DFT results

| compound | system | method | remark | optical permittivity perpendicular to c | optical permittivity along c |
|---|---|---|---|---|---|
| wurtzite-type GaN with indium substituted on 33.3% of the cation sites | (0001) film at -2% biaxial strain, one quasi-random Ga32In16N48 cell | DFT-PBEsol | the same calculation in r2SCAN+rVV10 missed its lab check | 6.68 | 7.04 |